Calculated properties

r2SCAN+rVV10 with HSE06 band edges gives a B dopant on an As site in monoclinic As$_{2}$Se$_{3}$ (space group C2/m, monoclinic) (on the 4i site with 6 Se neighbours at a mean 2.69 Å) (remark: a charge may not be stable; this method missed its lab check) a (-2/0) defect level above the top of the valence band of 0.82 eV and a (-2/0) defect level below the bottom of the conduction band of 0.24 eV.
HSE06 predicts that a carbon–silicon divacancy in 3C-CSi (space group F$\bar{4}$3m, cubic) (3C polytype, charge -1, spin 1/2, about Cs symmetry, nucleus: C with 3 Si at 1.79 to 1.80 Å, 3.3 Å from the atom with the most spin, mean of 2 alike) has an isotropic ¹³C hyperfine coupling constant of 29.3 MHz, an axial component b of the carbon-13 hyperfine tensor (A∥ = a + 2b) of 6.89 MHz, an integrated spin magnetization in the atom's Voronoi volume of 0.075 electrons, a l = 0 projected spin population in the atom's PAW sphere of 0.005 electrons and a local p-channel spin population (PAW-sphere projection) of 0.039 electrons.
harmonic transition-state theory on rev-vdW-DF2 predicts that CH$_{3}$C(CH$_{2}$)CH$_{3}$(a) → CH$_{3}$C(CH)CH$_{3}$(a) + H(a) on the Si-terminated (10$\bar{1}$2) face of TaSi$_{2}$ (remark: this method missed its lab check on barriers) has a log10 of the forward rate constant in s⁻¹ at 200 °C of 6.6, a log10 of the forward rate constant in s⁻¹ at 300 °C of 7.8, a log10 of the forward rate constant in s⁻¹ at 400 °C of 8.6, a log10 of the backward rate constant in site⁻¹ s⁻¹ at 300 °C and unit coverages of 4.9 and a log10 of the reactive sticking coefficient at 300 °C of -2.5.
r2SCAN gives N_O in a-InGaZnO$_{4}$ (cooling rate 270 K/ps) (at an O site originally bonded to Ga at 1.82 Å, In at 2.14 Å, In at 2.32 Å) (remark: a learned potential made the glass; not checked against measurements, and a related check on crystals missed; a single hole may be bound too weakly; one site in one model) a (0/+1) defect level below the bottom of the conduction band of 0.17 eV, a (-1/0) defect level below the bottom of the conduction band of 0.67 eV, a (0/+1) defect level above the top of the valence band of 1.15 eV and a (-1/0) defect level above the top of the valence band of 0.66 eV.
PBEsol ΔSCF on HSE06 geometries gives a Si atom (bonded to 4 N at 1.69 to 1.77 Å; 5.4 Å into the amorphous Si3N4 from the interface) in a stack of Si$_{3}$N$_{4}$/GaN(1$\bar{1}$00) interface (remark: atoms' shifts narrowly missed their lab check; one small model of the interface; the frozen core made Si's shifts 12% too large in test molecules) a Si 2p binding energy shift relative to the average inside the amorphous Si$_{3}$N$_{4}$ of 0.02 eV, an initial-state Si 2p CLS (vs. a-Si$_{3}$N$_{4}$ interior average) of -0.03 eV and a final-state term of ΔE$_{B}$(Si 2p) relative to the mean line inside the a-Si$_{3}$N$_{4}$ of 0.05 eV.
ωB97M-V/SMD//B3LYP-D4 predicts that the first intermediate in the aqueous cleavage of the Si-N bond of SiF3-N(SiH3)2 (a cluster model of silicon nitride) by water (helped by F⁻) (3 further explicit waters, etchant at 1 mol/L, associative path; at this point: adduct) has a WBI(Si–N_leaving) of 0.73, an IAO atomic charge at the Si centre of 1.99 e and a partial charge on the leaving nitrogen from intrinsic atomic orbital analysis of -1.34 e.
r2SCAN+rVV10//rev-vdW-DF2 predicts that Ru(10$\bar{1}$5) slab with adsorbed cyclo[C(CH(CH$_{3}$)$_{2}$)CHCH$_{2}$C(CH$_{3}$)CHCH] (remark: the same calculation in rev-vdW-DF2 missed its lab check) has an E$_{form}$ using CH$_{4}$ gas and H$_{2}$ gas as references of 6.25 eV.
PBE0-D3(BJ)//ωB97X-D3(BJ) predicts that H atom elimination from SO(OH)$_{2}$ upon gas-phase electron capture to leave the SO$_{2}$(OH)⁻ anion (parent molecule: sulfurous acid) (remark: not checked against measurements) has a 0 K thermochemical threshold energy of 0.48 eV.